When NaCl-type GaSb is calculated with DFT (r2SCAN), the density of states N(E) averaged over approximately EF ± 0.2 eV is 0.543 states/eV per atom and the mean Fermi velocity ⟨vF⟩ is 11.56 10⁵ m/s.
When orthorhombic Sr₄Sn₃Si in No. 25 (uniaxial strain ε = -1.5% along [001]) is calculated with DFT (r2SCAN), the density of states N(E) averaged over approximately EF ± 0.2 eV is 0.346 states/eV per atom, the strain energy is 1.682 meV/atom and the uniaxial stress (tension positive) is -1.045 GPa.
We ran optPBE-vdW on tetragonal Mg₂ScO₄ in No. 139 and found that its density of states N(E) averaged over approximately EF ± 0.2 eV is 0.783 states/eV per atom.
We ran hybrid DFT (HSE06) on InS in Pm-3m and found that its density of states N(E) averaged over approximately EF ± 0.2 eV is 0.216 states/eV per atom and its mean Fermi velocity ⟨vF⟩ is 12.23 10⁵ m/s.
When orthorhombic Mo₂Co₅Rh in No. 38 is calculated with rev-vdW-DF2, the density of states N(E) averaged over approximately EF ± 0.2 eV is 0.800 states/eV per atom, the near-EF spin polarization is -2.29 % and the maximum local spin moment is 0.471 Bohr magnetons.
When rhombohedral Ir₂Cu₅ in No. 166 (fixed Co₂Cu₅ cell) is calculated with DFT (PBEsol), the density of states N(E) averaged over approximately EF ± 0.2 eV is 0.475 states/eV per atom.
When tetragonal Sc₅Pt₄Li in No. 123 (-2.4% biaxial strain parallel to (001)) is calculated with DFT (r2SCAN), the density of states N(E) averaged over approximately EF ± 0.2 eV is 0.720 states/eV per atom and the mean biaxial stress (tension positive) is -2.647 GPa.
When orthorhombic IrCo₂Cu₂Al in No. 44 (at 12 GPa) is calculated with DFT (PBEsol), the density of states N(E) averaged over approximately EF ± 0.2 eV is 1.045 states/eV per atom, the near-EF spin polarization is -46.93 % and the maximum local spin moment is 1.128 Bohr magnetons.
We ran hybrid DFT (HSE06) on tetragonal Pd₂CoNiGe₂ in No. 115 and found that its density of states N(E) averaged over approximately EF ± 0.2 eV is 0.257 states/eV per atom.
When tetragonal CaFePdGe₂ in No. 119 is calculated with DFT (r2SCAN) (remark: not the ground state), the density of states N(E) averaged over approximately EF ± 0.2 eV is 0.565 states/eV per atom, the near-EF spin polarization is -21.61 %, the G_VRH is 40.74 GPa, the E_Hill is 106.4 GPa, the stiffness matrix element C11 is 151.8 GPa and the stiffness matrix element C12 is 42.95 GPa.
When HgSiSe in P3m1 is calculated with OFR2, the density of states N(E) averaged over approximately EF ± 0.2 eV is 0.281 states/eV per atom and the mean Fermi velocity ⟨vF⟩ is 7.387 10⁵ m/s.
We ran DFT-LDA on tetragonal Ni₃Pt₄Cu in No. 123 (uniaxial strain ε = +2% along [001]) and found that its density of states N(E) averaged over approximately EF ± 0.2 eV is 1.507 states/eV per atom, its near-EF spin polarization is -30.35 %, its maximum local spin moment is 0.588 Bohr magnetons, its E_MCA (positive: easy axis, negative: easy plane) is 0.228 meV/atom, its MAE per unit volume (positive for easy-axis anisotropy) is 2.883 MJ/m³ and its μ_orb of the most magnetic element is 0.001 Bohr magnetons.
We ran hybrid DFT (HSE06) on orthorhombic CaLaGaSi in No. 38 and found that its density of states N(E) averaged over approximately EF ± 0.2 eV is 0.308 states/eV per atom, its mean Fermi velocity ⟨vF⟩ is 3.991 10⁵ m/s, its G_VRH is 38.92 GPa, its E_Hill is 94.85 GPa, its Hill-averaged Poisson ratio is 0.218 and its polycrystalline longitudinal elastic wave velocity vl is 4.953 km s⁻¹.
When tetragonal Mn₇CuN₂ in No. 123 is calculated with MVS, the density of states N(E) averaged over approximately EF ± 0.2 eV is 0.570 states/eV per atom, the near-EF spin polarization is -47.57 % and the maximum local spin moment is 4.002 Bohr magnetons.
When TaAlGe in Cmcm is calculated with rMS-RPBEl, the density of states N(E) averaged over approximately EF ± 0.2 eV is 0.273 states/eV per atom.
When orthorhombic VHf₂TaSi₄ in No. 47 is calculated with revTPSS, the density of states N(E) averaged over approximately EF ± 0.2 eV is 0.500 states/eV per atom.
We ran DFT-LDA on tetragonal Sr₂Au₄AgSn₃ in No. 115 (+2% biaxial strain parallel to (001)) and found that its density of states N(E) averaged over approximately EF ± 0.2 eV is 0.363 states/eV per atom.
We ran DFT (r2SCAN) on rhombohedral Cu₄GeTe₅ in No. 166 (remark: doubtful) and found that its density of states N(E) averaged over approximately EF ± 0.2 eV is 0.538 states/eV per atom.
We ran MS-B86bl on tetragonal Gd₂AgZn in No. 123 (+1% biaxial strain parallel to (001)) and found that its density of states N(E) averaged over approximately EF ± 0.2 eV is 0.734 states/eV per atom, its mean Fermi velocity ⟨vF⟩ is 3.550 10⁵ m/s, its near-EF spin polarization is 18.61 % and its maximum local spin moment is 7.004 Bohr magnetons.
When rhombohedral Sr₂IrPt in No. 160 is calculated with vdW-DF3-opt1, the density of states N(E) averaged over approximately EF ± 0.2 eV is 0.820 states/eV per atom and the mean Fermi velocity ⟨vF⟩ is 2.904 10⁵ m/s.
We ran EV93 on Ni5Cu in P4/mmm and found that its density of states N(E) averaged over approximately EF ± 0.2 eV is 1.417 states/eV per atom, its near-EF spin polarization is -76.52 % and its maximum local spin moment is 0.691 Bohr magnetons.
We ran DFT (PBEsol) on hexagonal CuS in No. 186 and found that its density of states N(E) averaged over approximately EF ± 0.2 eV is 0.738 states/eV per atom, its mean Fermi velocity ⟨vF⟩ is 4.526 10⁵ m/s and its energy per atom referenced to the C2/m structure is -50.73 meV/atom.
When tetragonal Hf₅WZn₂ in No. 139 is calculated with DFT (r2SCAN), the density of states N(E) averaged over approximately EF ± 0.2 eV is 0.880 states/eV per atom.
When rhombohedral IrRu₆ in No. 166 is calculated with DFT (PBEsol), the density of states N(E) averaged over approximately EF ± 0.2 eV is 1.013 states/eV per atom.